DFT results

crystal; system; functional; remark; segregation energy from a substitutional site in bulk CuAl2 (negative if bound) (most stable site) [eV]
Zn substituting for Al at the coincidence interface of Al-terminated θ-CuAl2(001) with two sheets of graphene; a single solute atom per 1.08 nm², 3:20 in-plane cell ratio, misoriented by 15°, graphene strained 3.5%/-0.4%; r²SCAN+rVV10; "not checked against measurements; an idealized interface, with no sites tried inside the graphene"; -0.20